compound; space group; theory; DOS at the Fermi level [per eV per atom]
BaCrCoP2; I-4m2; r²SCAN; 0.40